Calculated properties

[DFT (PBEsol)] calcium-doped Hf₀.₅Zr₀.₅O₂ in the polar Pca2_1 phase, Ca on 3.12% of cation sites with compensating V_O on 1.56% of O sites, polar-phase (111) in-plane lattice, ε∥ = -2%, this phase in its lowest-energy epitaxial orientation, single quasirandom Zr₁₆Hf₁₅CaO₆₃ supercell (remark: not checked against measurements): total energy difference with respect to the Pca2_1 ferroelectric film = 0.0 meV per formula unit
[r2SCAN+rVV10] ZrO₂ with the monoclinic P21/c structure, Al acceptors on 6.25% of the cation sublattice, O-site vacancies (1.56%) providing charge compensation, polar-phase (111) in-plane lattice, ε∥ = +2%, this phase in its lowest-energy epitaxial orientation, single quasirandom Zr₃₀Al₂O₆₃ supercell (remark: not checked against measurements; the polar phase is strongly distorted): total energy difference with respect to the Pca2_1 ferroelectric film = 12.9 meV per formula unit
[r2SCAN+rVV10] polar orthorhombic (Pca21) HfO2, clamped to the polar phase's (001) plane at 0% biaxial strain, in its own lowest orientation (remark: not checked against measurements): total energy difference with respect to the Pca2_1 ferroelectric film = 0.0 meV per formula unit
[r2SCAN+rVV10] calcium-doped o-HfO₂ (Pbcn), dopant content 3.12% of cation sites, compensating oxygen-vacancy content 1.56% of oxygen sites, polar-phase (111) in-plane lattice, ε∥ = +3%, this phase in its lowest-energy epitaxial orientation, single quasirandom Hf₃₁CaO₆₃ supercell (remark: not checked against measurements): total energy difference with respect to the Pca2_1 ferroelectric film = 38.7 meV per formula unit
[HSE06 on r2SCAN+rVV10 geometries] t-Hf₀.₅Zr₀.₅O₂:La (P42/nmc) with 6.25% La on the cation sublattice and 1.56% charge-compensating V_O on the O sublattice, polar-phase (001) in-plane lattice, ε∥ = -3%, this phase in its lowest-energy epitaxial orientation, single quasirandom Hf₁₅Zr₁₅La₂O₆₃ supercell (remark: the same calculation in r2SCAN+rVV10 missed its lab check; the tetragonal cell is distorted, and is tetragonal only on average): total energy difference with respect to the Pca2_1 ferroelectric film = -14.0 meV per formula unit
[DFT (PBEsol)] monoclinic (P21/c) ZrO2 with Ba on 3.12% of the cation sites and compensating vacancies on 1.56% of the O sites, clamped to the polar phase's (111) plane at +3% biaxial strain, in its own lowest orientation, one quasi-random Zr31BaO63 cell (remark: not checked against measurements): total energy difference with respect to the Pca2_1 ferroelectric film = -46.2 meV per formula unit
[DFT (PBEsol)] yttrium-doped ZrO₂ in the polar Pca2_1 phase, Y on 6.25% of cation sites with compensating V_O on 1.56% of O sites, polar-phase (111) in-plane lattice, ε∥ = +1%, this phase in its lowest-energy epitaxial orientation, single quasirandom Zr₃₀Y₂O₆₃ supercell (remark: not checked against measurements): total energy difference with respect to the Pca2_1 ferroelectric film = 0.0 meV per formula unit
[DFT-LDA] polar orthorhombic (Pca21) Hf0.5Zr0.5O2 with Mg on 3.12% of the cation sites and compensating vacancies on 1.56% of the O sites, clamped to the polar phase's (111) plane at +2% biaxial strain, in its own lowest orientation, one quasi-random Zr16Hf15MgO63 cell (remark: not checked against measurements): total energy difference with respect to the Pca2_1 ferroelectric film = 0.0 meV per formula unit
[r2SCAN meta-GGA] yttrium-doped Hf₀.₅Zr₀.₅O₂ in the polar Pca2_1 phase, Y on 6.25% of cation sites with compensating V_O on 1.56% of O sites, polar-phase (111) in-plane lattice, ε∥ = +3%, this phase in its lowest-energy epitaxial orientation, single quasirandom Hf₁₅Zr₁₅Y₂O₆₃ supercell (remark: not checked against measurements): total energy difference with respect to the Pca2_1 ferroelectric film = 0.0 meV per formula unit
[DFT-LDA] scandium-doped ZrO₂ in the polar Pca2_1 phase, Sc on 6.25% of cation sites with compensating V_O on 1.56% of O sites, polar-phase (111) in-plane lattice, ε∥ = +1%, this phase in its lowest-energy epitaxial orientation, single quasirandom Zr₃₀Sc₂O₆₃ supercell (remark: not checked against measurements): total energy difference with respect to the Pca2_1 ferroelectric film = 0.0 meV per formula unit
[r2SCAN+rVV10] strontium-doped ZrO₂ in the polar Pca2_1 phase, Sr on 3.12% of cation sites with compensating V_O on 1.56% of O sites, polar-phase (001) in-plane lattice, ε∥ = 0%, this phase in its lowest-energy epitaxial orientation, single quasirandom Zr₃₁SrO₆₃ supercell (remark: not checked against measurements): total energy difference with respect to the Pca2_1 ferroelectric film = 0.0 meV per formula unit
[HSE06 on r2SCAN+rVV10 geometries] t-HfO₂:Mg (P42/nmc) with 3.12% Mg on the cation sublattice and 1.56% charge-compensating V_O on the O sublattice, polar-phase (111) in-plane lattice, ε∥ = -3%, this phase in its lowest-energy epitaxial orientation, single quasirandom Hf₃₁MgO₆₃ supercell (remark: the same calculation in r2SCAN+rVV10 missed its lab check; the tetragonal cell is distorted, and is tetragonal only on average): total energy difference with respect to the Pca2_1 ferroelectric film = -41.9 meV per formula unit
[DFT-LDA] antipolar orthorhombic (Pbca) Hf0.5Zr0.5O2, clamped to the polar phase's (111) plane at +1% biaxial strain, in its own lowest orientation, one quasi-random Hf16Zr16O64 cell (remark: not checked against measurements): total energy difference with respect to the Pca2_1 ferroelectric film = -11.7 meV per formula unit
[DFT (PBEsol)] oxygen-deficient ferroelectric o-phase HfO₂ (Pca2_1), uncompensated, O-site vacancy fraction 1.56%, pseudomorphic to the polar phase's (001) plane biaxially strained by -2%, adopting its own minimum-energy orientation, Hf₃₂O₆₃ cell (remark: not checked against measurements): total energy difference with respect to the Pca2_1 ferroelectric film = -21.6 meV per formula unit
[r2SCAN+rVV10] ZrO₂ with the monoclinic P21/c structure, Gd acceptors on 6.25% of the cation sublattice, O-site vacancies (1.56%) providing charge compensation, polar-phase (001) in-plane lattice, ε∥ = -1%, this phase in its lowest-energy epitaxial orientation, single quasirandom Zr₃₀Gd₂O₆₃ supercell (remark: not checked against measurements): total energy difference with respect to the Pca2_1 ferroelectric film = -9.6 meV per formula unit
[DFT (PBEsol)] t-phase ZrO₂ (space group P42/nmc) with 6.25 cation% Ti, polar-phase (111) in-plane lattice, ε∥ = 0%, this phase in its lowest-energy epitaxial orientation, single quasirandom Zr₃₀Ti₂O₆₄ supercell (remark: the same calculation in r2SCAN+rVV10 missed its lab check): total energy difference with respect to the Pca2_1 ferroelectric film = 18.9 meV per formula unit
[r2SCAN meta-GGA] antipolar orthorhombic (Pbca) Hf₀.₅Zr₀.₅O₂ doped with 6.25 cat.% Ga, charge-compensated by oxygen vacancies on 1.56% of the O sites, polar-phase (001) in-plane lattice, ε∥ = +2%, this phase in its lowest-energy epitaxial orientation, single quasirandom Hf₁₅Zr₁₅Ga₂O₆₃ supercell (remark: not checked against measurements): total energy difference with respect to the Pca2_1 ferroelectric film = 2.5 meV per formula unit
[r2SCAN+rVV10] t-phase HfO₂ (space group P42/nmc) with 6.25 cation% Ti, polar-phase (001) in-plane lattice, ε∥ = -3%, this phase in its lowest-energy epitaxial orientation, single quasirandom Hf₃₀Ti₂O₆₄ supercell (remark: this method missed its lab check; the tetragonal cell is distorted, and is tetragonal only on average): total energy difference with respect to the Pca2_1 ferroelectric film = 26.3 meV per formula unit
[DFT-LDA] antipolar Pbca-Hf₀.₅Zr₀.₅O₂ with 6.25% of the host cations replaced by germanium, polar-phase (001) in-plane lattice, ε∥ = -3%, this phase in its lowest-energy epitaxial orientation, single quasirandom Hf₁₅Zr₁₅Ge₂O₆₄ supercell (remark: not checked against measurements): total energy difference with respect to the Pca2_1 ferroelectric film = -63.3 meV per formula unit
[DFT (PBEsol)] antipolar Pbca-ZrO₂ with 6.25% of the host cations replaced by cerium, polar-phase (111) in-plane lattice, ε∥ = -2%, this phase in its lowest-energy epitaxial orientation, single quasirandom Zr₃₀Ce₂O₆₄ supercell (remark: not checked against measurements): total energy difference with respect to the Pca2_1 ferroelectric film = -8.7 meV per formula unit
[DFT (PBEsol)] barium-doped o-HfO₂ (Pbcn), dopant content 3.12% of cation sites, compensating oxygen-vacancy content 1.56% of oxygen sites, polar-phase (001) in-plane lattice, ε∥ = 0%, this phase in its lowest-energy epitaxial orientation, single quasirandom Hf₃₁BaO₆₃ supercell (remark: not checked against measurements): total energy difference with respect to the Pca2_1 ferroelectric film = 80.7 meV per formula unit
[DFT-LDA] antipolar orthorhombic (Pbca) HfO2 with Si on 6.25% of the cation sites, clamped to the polar phase's (111) plane at 0% biaxial strain, in its own lowest orientation, one quasi-random Hf30Si2O64 cell (remark: not checked against measurements): total energy difference with respect to the Pca2_1 ferroelectric film = 11.7 meV per formula unit
[r2SCAN meta-GGA] polar orthorhombic HfO₂ with Ce substituting for 6.25% of the cations, polar-phase (111) in-plane lattice, ε∥ = -2%, this phase in its lowest-energy epitaxial orientation, single quasirandom Hf₃₀Ce₂O₆₄ supercell (remark: not checked against measurements): total energy difference with respect to the Pca2_1 ferroelectric film = -0.4 meV per formula unit
[DFT-LDA] t-Hf₀.₅Zr₀.₅O₂:Al (P42/nmc) with 6.25% Al on the cation sublattice and 1.56% charge-compensating V_O on the O sublattice, polar-phase (111) in-plane lattice, ε∥ = -1%, this phase in its lowest-energy epitaxial orientation, single quasirandom Hf₁₅Zr₁₅Al₂O₆₃ supercell (remark: the same calculation in r2SCAN+rVV10 missed its lab check; the tetragonal cell is distorted, and is tetragonal only on average): total energy difference with respect to the Pca2_1 ferroelectric film = -3.2 meV per formula unit
[DFT-LDA] polar orthorhombic Hf₀.₅Zr₀.₅O₂ with Ti substituting for 6.25% of the cations, polar-phase (111) in-plane lattice, ε∥ = -3%, this phase in its lowest-energy epitaxial orientation, single quasirandom Hf₁₅Zr₁₅Ti₂O₆₄ supercell (remark: not checked against measurements): total energy difference with respect to the Pca2_1 ferroelectric film = -0.8 meV per formula unit
[DFT-LDA] tetragonal (P42/nmc) HfO2 with Al on 6.25% of the cation sites and compensating vacancies on 1.56% of the O sites, clamped to the polar phase's (111) plane at -2% biaxial strain, in its own lowest orientation, one quasi-random Hf30Al2O63 cell (remark: the same calculation in r2SCAN+rVV10 missed its lab check; the polar phase is strongly distorted; the tetragonal cell is distorted, and is tetragonal only on average): total energy difference with respect to the Pca2_1 ferroelectric film = 0.7 meV per formula unit
[RPA@r2SCAN on r2SCAN+rVV10 geometries] polar orthorhombic ZrO₂ (space group Pca2₁), -1% biaxial strain relative to the polar phase's (001) plane, lowest-energy orientation for this phase (remark: not checked against measurements): total energy difference with respect to the Pca2_1 ferroelectric film = 0.0 meV per formula unit
[DFT-LDA] antipolar orthorhombic (Pbca) HfO₂ doped with 3.12 cat.% Sr, charge-compensated by oxygen vacancies on 1.56% of the O sites, polar-phase (111) in-plane lattice, ε∥ = +1%, this phase in its lowest-energy epitaxial orientation, single quasirandom Hf₃₁SrO₆₃ supercell (remark: not checked against measurements): total energy difference with respect to the Pca2_1 ferroelectric film = -11.8 meV per formula unit
[DFT (PBEsol)] antipolar orthorhombic (Pbca) ZrO2 with Mg on 3.12% of the cation sites and compensating vacancies on 1.56% of the O sites, clamped to the polar phase's (111) plane at +3% biaxial strain, in its own lowest orientation, one quasi-random Zr31MgO63 cell (remark: not checked against measurements; the polar phase is strongly distorted): total energy difference with respect to the Pca2_1 ferroelectric film = 12.4 meV per formula unit